Computed values

Within PBEsol, orthorhombic GeNi2Si (space group Pmm2) (+1.6% [001] uniaxial strain) is found to have an electronic DOS in a window of about ±0.2 eV centered on the Fermi energy of 0.317 states/eV per atom, an average band velocity magnitude at E_F of 5.956 10⁵ m/s and a uniaxial stress (tension positive) of 4.266 GPa.

rhombohedral BInP2 (space group R3m) (+1.5% biaxial strain parallel to (10-10)) was studied in LDA, where its electronic DOS in a window of about ±0.2 eV centered on the Fermi energy equals 0.086 states/eV per atom.

Within WC, orthorhombic NiPtV (space group Pmmm) (+3% biaxial strain parallel to (001), zero out-of-plane strain) is found to have an electronic DOS in a window of about ±0.2 eV centered on the Fermi energy of 0.897 states/eV per atom.

Within rVV10, cubic Cl6NbTi (space group Fm-3m) (external pressure of 1 GPa) is found to have an electronic DOS in a window of about ±0.2 eV centered on the Fermi energy of 0.608 states/eV per atom.

HfTiMoN3 (space group P3m1) was studied in PBE, where its electronic DOS in a window of about ±0.2 eV centered on the Fermi energy equals 0.530 states/eV per atom.

hexagonal CoS2SbTe2 (space group P-6m2) was studied in LDA, where its electronic DOS in a window of about ±0.2 eV centered on the Fermi energy equals 0.568 states/eV per atom.

Within r2SCAN, monoclinic N5Nb3Ti2 (space group C2/m) (+2% axial strain along [100] at fixed cross-section) is found to have an electronic DOS in a window of about ±0.2 eV centered on the Fermi energy of 0.415 states/eV per atom, a strain-induced change in total energy of 5.096 meV atom⁻¹ and a uniaxial stress (tension positive) of 8.462 GPa.

C40 VSi2 (space group P6422) (-0.8% uniaxial strain along [11-20]) was studied in PBE, where its electronic DOS in a window of about ±0.2 eV centered on the Fermi energy equals 0.592 states/eV per atom, its strain-induced change in total energy equals 0.990 meV atom⁻¹ and its uniaxial stress (tension positive) equals -2.911 GPa.

Within PBEsol, rhombohedral AgAl (space group R-3m) is found to have an electronic DOS in a window of about ±0.2 eV centered on the Fermi energy of 0.349 states/eV per atom, an isotropically averaged Drude plasma energy of 8.098 eV, an in-plane Drude plasma frequency of 8.536 eV, a ħω_p,c of 7.140 eV, a ρ_0λ averaged over transport directions of 8.482 10⁻¹⁶ Ω m² and a basal-plane ρλ of 7.428 10⁻¹⁶ Ω m².

Within LAK, rhombohedral BiPb (space group R-3m) is found to have an electronic DOS in a window of about ±0.2 eV centered on the Fermi energy of 0.547 states/eV per atom and an average band velocity magnitude at E_F of 11.33 10⁵ m/s.

Within rev-vdW-DF2, 1T-titanium diselenide (space group P-3m1) (remark: doubtful: the average over energy may be far from the value at the Fermi level itself, and can even change the other way) is found to have an electronic DOS in a window of about ±0.2 eV centered on the Fermi energy of 0.339 states/eV per atom.

rhombohedral AuS2Sb (space group R-3m) was studied in r2SCAN, where its electronic DOS in a window of about ±0.2 eV centered on the Fermi energy equals 0.247 states/eV per atom and its average band velocity magnitude at E_F equals 6.332 10⁵ m/s.

hexagonal HfN2V (space group P-6m2) (-1.2% biaxial strain parallel to (0001)) was studied in r2SCAN, where its electronic DOS in a window of about ±0.2 eV centered on the Fermi energy equals 0.388 states/eV per atom, its average band velocity magnitude at E_F equals 3.388 10⁵ m/s, its strain-induced change in total energy equals 5.948 meV atom⁻¹ and its average in-plane stress (σ_xx + σ_yy)/2 (tensile > 0) equals -7.845 GPa.

CsCl-type CaTl (space group Pm-3m) was studied in LDA, where its electronic DOS in a window of about ±0.2 eV centered on the Fermi energy equals 0.472 states/eV per atom and its average band velocity magnitude at E_F equals 8.994 10⁵ m/s.

Within vdW-DF-cx, In4GaAsSb4 (space group R3m) is found to have an electronic DOS in a window of about ±0.2 eV centered on the Fermi energy of 0.035 states/eV per atom.

Within LDA, tetragonal O6Pb2TaTi (space group P4/mmm) (+1% [100] uniaxial strain) is found to have an electronic DOS in a window of about ±0.2 eV centered on the Fermi energy of 0.295 states/eV per atom.